Calculated properties

* strontium zinc nitride Sr2ZnN2 [I4/mmm, no. 139], (101) surface plane, Sr termination above N, from the bulk band edges: HSE ionisation energy 2.17 eV
* BaMnSbF [P4/nmm], (102) surface, ending in MnF over Sb, from the bulk band edges: r2SCAN+rVV10 ionisation energy 3.67 eV